Calculated properties

## non-crystalline InGaZnO4 formed by cooling at 270 kelvin per picosecond, In atom (bonded to 5 O at 2.04 to 2.24 Å) (the higher in coupling of 2 such), defect-free, quenched sample 3
DFT-r2SCAN results
remark: such values missed their lab check, which had only other elements; a learned potential made the glass
quadrupole coupling C_Q of ¹¹⁵In: 359 MHz
field-gradient asymmetry η: 0.55